| Formula | Symmetry | Method | K0 [GPa] | observed |
|---|---|---|---|---|
| ThGe2 | Cmmm | DFT (PBEsol) | 99 | - |
| Al5Se8 | F-43m | r2SCAN+rVV10 | 61 | - |
| Li2O (lithium oxide) | Pnma | r2SCAN meta-GGA | 81 | bulk modulus 188 GPa (anti-cottunite) |
| SrCu2Al3 | Cmcm | r2SCAN+rVV10 | 79 | - |
| GeSiTe3 | P-1 | r2SCAN+rVV10 | 14 | - |
| Sr2Ni9Sn | Cmmm | r2SCAN meta-GGA | 121 | - |
| Y11Ni4In9 | Cmmm | r2SCAN meta-GGA | 70 | - |
| Na2Mg2O3 | P21/c | r2SCAN meta-GGA | 79 | - |